Computed values

crystal	system	functional	on-site force constant of B along the softest direction [eV/Å²]	intermediate principal value of the onsite force-constant tensor Φii of the boron atom [eV/Å²]	on-site force constant of B along the stiffest direction [eV/Å²]
diamond (C)	point defect Bᵢ, in the q = -1 charge state	DFT (r2SCAN)	35.3	37.2	40.5
baddeleyite-type HfO₂	point defect B_Hf, net charge -1, off-centre B in the optimised geometry, akin to an interstitial with an adjacent vacancy	hybrid DFT (HSE06)	17.0	41.6	55.7